{"compound": "Ta3Mn8Si", "space_group": "P3m1", "method": "r2SCAN", "enthalpy of formation [eV atom⁻¹]": -0.1}